First-principles data

Crystal	Symmetry	Method	Remark	Electron band mass [mₑ]
monoclinic Ti₂ScLuO₇	C2/m	PBEsol	doubtful	3.52